Formula, Space group, Theory, Remark, net magnetic moment μ [μB/atom]
RhCoTlO4, No. 59, r2SCAN, the magnetic order is undecided, 0.00
FeMn5N2, No. 65, r2SCAN, -, 0.00
Ti4Zn2O, Fd-3m, r2SCAN, -, 0.00
monoclinic As2Te3, -, r2SCAN+rVV10, -, 0.00
AlHf2B6, No. 191, r2SCAN, -, 0.00
Nd7O8Te2, No. 107, r2SCAN+D4, 4f moments left out; the magnetic order is undecided, 0.04
Y3Ge2, R-3, PBEsol, -, 0.00
AlYO3, No. 57, r2SCANh, -, 0.00
BSe, No. 12, r2SCAN+rVV10, -, 0.00
W2SeS3, No. 187, r2SCAN+rVV10, -, 0.00
Sc3SiSb, No. 139, r2SCAN, the magnetic order is undecided, 0.04
Fe2Mn4Nb3HfSi2, No. 8, r2SCAN, -, 0.01
HgGaGeI, Pmma, HSE06+D3, -, 0.00
Ni3V, No. 59, r2SCAN, -, 0.00
La5B4N9, Pbcm, r2SCAN, -, 0.00
PtNb2Se6, No. 164, r2SCAN, the magnetic order is undecided, 0.20
PdCs2Sb2, No. 63, r2SCAN+rVV10, -, 0.00
LiAl5Sb4Te2, Cm, r2SCAN+rVV10, -, 0.00
CuAu-ordered AlGaAs2, No. 115, r2SCAN, -, 0.00
antiperovskite PbSr3O, -, r2SCAN, -, 0.00
Nb3Mg2N5, No. 12, r2SCAN, -, 0.00
tetragonal YOCl, P4/nmm, r2SCAN+rVV10, -, 0.00
Ba3Pb2B3O9Br, No. 20, r2SCAN+rVV10, -, 0.00
PdLaSe, No. 194, PBEsol, -, 0.00